DFT results

Neutral Ca_La in Ca2LaFeO6 [#148] (supercell size: 40 atoms, reference: pure elements) was studied in DFT (PBEsol) (remark: not the ground state), where its defect formation energy equals 2.71 eV.
Within rMS-RPBEl, neutral Al_i in Ga7AlAs7Sb [#160] (supercell size: 48 atoms, reference: pure elements) (remark: doubtful: it includes the strain energy of another functional's geometry) is found to have a defect formation energy of 2.09 eV.
Within DFT (r2SCAN), a neutral N interstitial in Mg14InGa [P4/mmm] (64-atom cell, from the pure elements) is found to have a defect formation energy of -1.54 eV.
Within DFT (r2SCAN), neutral Rh_Ir in Ti4IrRh [#123] (supercell size: 24 atoms, reference: pure elements) is found to have a defect formation energy of 0.31 eV.
Neutral v_N in Ta2WN3 [#143] (supercell size: 36 atoms, reference: pure elements) was studied in vdW-DF3-opt1 (remark: doubtful: it includes the strain energy of another functional's geometry), where its defect formation energy equals 1.88 eV.
Neutral v_P (site 3 of 6) in Ga2AlP3 [#8] (supercell size: 36 atoms, reference: pure elements) was studied in r²SCAN+D3(BJ) (remark: doubtful: it includes the strain energy of another functional's geometry), where its defect formation energy equals 4.18 eV.
Within hybrid DFT (HSE06), neutral Y_Sc (site 2 of 4) in YSc4AlN6 [#8] (supercell size: 24 atoms, reference: pure elements) (remark: doubtful: it includes the strain energy of another functional's geometry) is found to have a defect formation energy of 1.10 eV.
Neutral Ge_Sn (site 1 of 4) in Sn2Ge3 [#8] (Sn-rich case, periodic cell with 30 atoms) was studied in DFT (LDA) (remark: doubtful: it includes the strain energy of another functional's geometry), where its defect formation energy equals 0.13 eV.
Within r²SCAN+D3(BJ), neutral v_Rh in RhF3 [#227] (F-rich case, periodic cell with 32 atoms) is found to have a defect formation energy of -2.12 eV.
Neutral Se_i in La5GeSe4 [#87] (supercell size: 30 atoms, reference: pure elements) was studied in PET-MAD-S 1.6 (machine-learned potential), where its defect formation energy equals 0.39 eV.
Within DFT (PBEsol), a neutral Ga-on-In antisite (site 1 of 4) in In2GaPAs2 [P3m1] (48-atom cell, from the pure elements) is found to have a defect formation energy of -0.28 eV.
Within hybrid DFT (HSE06), neutral La_i in La5Zn2Sn [#140] (supercell size: 32 atoms, reference: pure elements) (remark: doubtful: it includes the strain energy of another functional's geometry) is found to have a defect formation energy of 1.24 eV.